| compound | symmetry | functional | shear modulus [GPa] | Young's modulus [GPa] |
|---|---|---|---|---|
| Ba2Sr3O(O2)4 | P1 | r2SCAN meta-GGA | 37 | 95 |
| Ta4PtZn2 | Cmmm | r2SCAN meta-GGA | 108 | 276 |
| ZnPd2Ti | Fm-3m, no. 225 | r2SCAN meta-GGA | 35 | 97 |
| WMgN2 | P-6m2, no. 187 | r2SCAN meta-GGA | 204 | 491 |
| ordered Sn0.5Ge0.5Te | P21/c, no. 14 | r2SCAN meta-GGA | 12 | 30 |
| MnMgSi | P4/nmm, no. 129 | r2SCAN meta-GGA | 48 | 118 |
| SbP5 | P2/m, no. 10 | r2SCAN+rVV10 | 16 | 40 |
| Tl3Ga5O12 | Ia-3d | r2SCAN meta-GGA | 66 | 173 |
| NbHf2YC2N2 | R-3m, no. 166 | r2SCAN meta-GGA | 179 | 431 |
| Sn2Ti3O8 | R32, no. 155 | r2SCAN meta-GGA | 20 | 50 |
| Mg12Sc3Si | P21/m, no. 11 | r2SCAN meta-GGA | 21 | 54 |
| Cs3GeTe3 | C2/c, no. 15 | r2SCAN+rVV10 | 8 | 21 |